First-principles data

A Zn atom (bonded to 4 O at 1.94 to 2.07 Å) in amorphous ternary oxide containing gallium and zinc in a mole ratio of 1 to 5 (defect-free, quenched sample 3) was studied in HSE06 on r2SCAN geometries (remark: such values missed their lab check; a learned potential made the glass), where its quadrupole coupling C_Q of ⁶⁷Zn equals 33.5 MHz.